DFT results

an O vacancy near the interface of Al2O3/SiO2 on Si(001), 1.4 Å into the amorphous SiO2 from interface 4, the lower (001) face of Si against SiO2, at a site bonded to 2 Si, Fermi level at the VBM of Si, against O2 molecules by DFT-HSE06 (remark: one site in one model; not checked against measurements) => formation energy (q = +1) 6.42 eV, formation energy (q = 0) 5.87 eV, formation energy (q = -1) 7.38 eV
reaction Ge(GeH3)(OH)2-GeH3 + H2O (Ge-Ge cleavage, aqueous, Ge cluster model), no further explicit waters, etchant at 1 mol/L, direct path with no adduct by LC-ωPBE-D3(BJ)/SMD//B3LYP-D4 (remark: this method missed its lab check; ωB97M-V's barriers for Ge and SiGe are far above those from measured etch rates) => free energy of activation ΔG_act (25 °C, max. rise from reactants or any prior minimum) 182.5 kJ/mol, log10 of the Eyring rate constant per bond (s⁻¹) in pure water at 25 °C -19.2